Calculations on Sr₂NiGa intermetallic [R3m, no. 160] with r2SCAN yield a compression modulus of 24 GPa.
Calculations on RuSeS [P2₁3, no. 198] with r2SCAN yield a compression modulus of 164 GPa.
Calculations on InAlSb2 [I-42d] with r²SCAN+rVV10 yield a compression modulus of 52 GPa.
Calculations on vanadium oxide (V₈O₁₅) [P1̄, no. 2] with r²SCAN+U yield a compression modulus of 207 GPa.